Computed values

Ga2Y (P6/mmm), dilute-limit Mn incorporation | r2SCAN | Y-site substitutional solution enthalpy of Mn: 0.97 eV | E_sol(Mn_Y) at the solubility limit: 1.52 eV | ΔV per Mn-for-Y substitution: -5.0 Å³ | Mn–vacancy binding energy for Mn on the Y site: 0.26 eV
B5C6N5 (Cc) | r2SCAN | volumetric mass density: 2.18 g/cm^3 | energy relative to the most stable decomposition products: 36 meV atom⁻¹ | E_coh per atom: 7.10 eV per atom
Mo2Ca3O7(100) surface (Cmc21) | r2SCAN (remark: on (100), nearest to O) | r2SCAN E_act for surface dissociation of H2 (gas-phase initial state): 0.08 eV | r2SCAN H2* dissociation barrier: 0.21 eV | r2SCAN TS energy for H2 dissociation relative to the gas-phase molecule and clean surface: 0.08 eV
V2YCs5O8Te (P63/mmc) | r2SCAN | total magnetic moment per atom: 0.00 μB/atom
AlPrSrO4 (I4mm) | HSE06 (remark: 4f levels left out) | calculated lowest direct bandgap: 4.91 eV
PtCO3 (P21/m) | HSE06+D3 | calculated band gap: 2.16 eV
Co(H2PO2)Cl·H2O (Pbca) | r2SCAN+U+rVV10 | formation energy per atom: -1.16 eV per atom
AgTa2F12 (P-1) | r2SCAN+D4 | volumetric mass density: 5.35 g/cm^3 | energy relative to the most stable decomposition products: -12 meV atom⁻¹